{"formula": "ZnC₄H₄SeS₃", "sg": "#1", "xc": "DFT-PBEsol", "static dielectric constant": 5.0}
{"formula": "ordered Ba₀.₅Sr₀.₅Cl₂", "sg": "#123", "case": "m/n superlattice, m = 1, n = 1", "xc": "DFT-PBEsol", "static dielectric constant": 7.8}
{"formula": "Ca2VAsO7", "sg": "Cm", "case": "+1% uniaxial strain along [100]", "xc": "DFT (r2SCAN)", "static dielectric constant": 8.3}
{"formula": "6H-SiC", "sg": "P63mc", "case": "+3% biaxial strain in the (11-20) plane", "xc": "r2SCAN+D3(BJ)", "static dielectric constant": 10.2, "experiment": "unstrained SiC (6H, P63mc): static permittivity 9.7"}
{"formula": "ordered Hf₀.₇₅Zr₀.₂₅O₂", "sg": "#1", "xc": "DFT (r2SCAN)", "static dielectric constant": 18.2}
{"formula": "La₂O₅Se", "sg": "#39", "case": "at 8 gigapascals", "xc": "DFT (r2SCAN)", "static dielectric constant": 14.7}
{"formula": "RbS₅Tl", "sg": "#8", "xc": "DFT (r2SCAN)", "static dielectric constant": 8.7}
{"formula": "Ruddlesden-Popper Ba₂O₄Sn", "sg": "#139", "xc": "r2SCAN+D3(BJ)", "static dielectric constant": 16.8}
{"formula": "K2MgH3F", "sg": "Immm", "case": "+2% biaxial strain in the (001) plane", "xc": "DFT-PBEsol", "static dielectric constant": 8.3}
{"formula": "AlGa₂NP₂", "sg": "#119", "xc": "DFT-PBEsol", "remark": "doubtful", "static dielectric constant": 14.4}
{"formula": "InMg₂NaSe₄", "sg": "#121", "xc": "DFT-PBEsol", "static dielectric constant": 7.8}
{"formula": "H₆Mg₂Ru", "sg": "#225", "xc": "r2SCAN+D3(BJ)", "static dielectric constant": 16.0}
{"formula": "SrNiSeO6", "sg": "P312", "case": "at 4 GPa", "xc": "DFT (LDA)", "remark": "doubtful", "static dielectric constant": 10.4}
{"formula": "Rb2LiRhBr6", "sg": "P-3m1", "case": "+2% uniaxial strain along [11-20]", "xc": "DFT (r2SCAN)", "static dielectric constant": 7.9}
{"formula": "CuS₂Sc", "sg": "#122", "case": "[001], [110] shear strain component = +2.25%", "xc": "DFT-PBEsol", "static dielectric constant": 11.5}
{"formula": "AgAlSnS4", "sg": "I-4", "xc": "DFT (r2SCAN)", "static dielectric constant": 8.4}